Crystal; System; Functional; Remark; Initial-state O 1s binding-energy shift (relative to its element's mean in the defect-free film) [eV]; Initial-state O 1s binding-energy shift (relative to the same atom without the defect) [eV]
a-InGaZnO4 (cooling rate 3 K/ps); "O atom (bonded to 1 In, 1 Ga and 1 Zn; 3.28 Å from the defect) at an O vacancy holding one H (charge -1; as H on metal; the missing O was bonded to 1 In, 1 Ga and 2 Zn; nearest metals Zn at 1.6 Å, Zn at 1.9 Å, Ga at 2.2 Å, In at 2.6 Å and Ga at 3.0 Å)"; DFT (r2SCAN); "not checked against measurements; a learned potential made the glass; metals trap two of the electrons, and in HSE06 such forms are almost never as stable as charge +1; without the cell's charged background, about 0.2 eV higher per unit of positive charge; with the core hole its sign may differ"; -0.31; 0.21